Calculated properties

At the HSE06 hybrid DFT level, the (10-11) surface of Au4InGa2 (R-3m) (7.3 Å film) shows a calculated bandgap of 0.00 eV.
At the HSE06+D3(BJ) level, Al2TeSeS3 (Cm) shows a calculated bandgap of 1.66 eV.